DFT results

When Y at the Σ13 (431)[-111] symmetric tilt grain boundary in bcc Mo (one solute atom per 1.01 nm²) is calculated with r2SCAN meta-GGA (remark: not checked against measurements), the FS segregation energy with the solute staying at the site exposed by cleavage, substitutional site in bulk Mo as zero (negative = bound) is -2.71 eV.